First-principles data

When Eu2Sn2O7 pyrochlore is calculated with HSE, the optical permittivity ε_opt is 4.02, the refractive index n is 2.01, the optical birefringence is 0.000, the reflectance in the transparent region below the gap is 0.112 and the optical polarizability is 17.4 Å³ per formula unit.

When RbLu(SO4)2 (P2/c) is calculated with r²SCAN, the ΔHf is -2.25 eV/atom.

When Ta4Co2N (Fd-3m) is calculated with r²SCAN, the average Ta vibrational frequency ωav is 144 cm⁻¹, the average Co vibrational frequency ωav is 195 cm⁻¹ and the average N vibrational frequency ωav is 554 cm⁻¹.

We ran r²SCAN on MgVO(AsO4) (P212121) and found that its vibrational Helmholtz energy A_vib at 50 K is 75 meV per atom, its vibrational Helmholtz energy A_vib at 100 K is 74 meV per atom, its vibrational Helmholtz energy A_vib at 200 K is 66 meV per atom, its vibrational Helmholtz energy A_vib at 298 K is 51 meV per atom, its vibrational Helmholtz energy A_vib at 600 K is -30 meV per atom and its vibrational Helmholtz energy A_vib at 1000 K is -190 meV per atom.

We ran PBEsol + SOC on Hf6GaBi2 (P-62m) and found that its high-energy cut-off of the phonon spectrum is 35 meV.

When Sn3GeO8 (Immm) is calculated with r²SCAN, the elastic compliance constant s11 at T = 0 K is 2.87 1/TPa, the elastic compliance constant s22 at T = 0 K is 2.92 1/TPa, the elastic compliance constant s33 at T = 0 K is 2.63 1/TPa, the elastic compliance constant s12 at T = 0 K is -1.19 1/TPa, the elastic compliance constant s13 at T = 0 K is -0.86 1/TPa and the elastic compliance constant s23 at T = 0 K is 0.32 1/TPa.

When BaCoP2O7 (P-1) (at 300 K) is calculated with r²SCAN+U, the lattice contribution to the thermal conductivity parallel to a is 2.7 W/(m K), the κph ∥ b is 1.2 W/(m K) and the lattice thermal conductivity along the c axis is 1.8 W/(m K).

When free holes in YBi2InO6 (P21/c) is calculated with HSE06 + SOC, the thermoelectric power at 900 K and a carrier density of 1e+18 cm⁻³ is 817 μV K⁻¹, the thermoelectric power at 900 K and a carrier density of 1e+19 cm⁻³ is 619 μV K⁻¹, the thermoelectric power at 900 K and a carrier density of 1e+20 cm⁻³ is 420 μV K⁻¹ and the thermoelectric power at 900 K and a carrier density of 1e+21 cm⁻³ is 219 μV K⁻¹.